First-principles data

At the DFT (r2SCAN) level, HfTaN [P4/nmm, no. 129] shows a size of the N NMR quadrupolar coupling C_Q of 1.00 MHz and a frequency of the uppermost N NQR line of 0.752 MHz.